Computed values

amorphous InGaZnO₄ cooled from the melt at 3 K/ps, In atom (bonded to 6 O; to 7 O without the defect; 2.24 Å from the defect) at an O vacancy (charge +2; the missing O was bonded to 3 In and 1 Zn; nearest metals In at 2.2 Å, In at 2.3 Å, In at 2.6 Å, Zn at 2.7 Å and Ga at 3.1 Å) | r2SCAN (remark: such values missed their lab check, which had only other elements; a learned potential made the glass) | C_Q(¹¹⁵In) 148 MHz | asymmetry ηQ of the quadrupole coupling tensor 0.54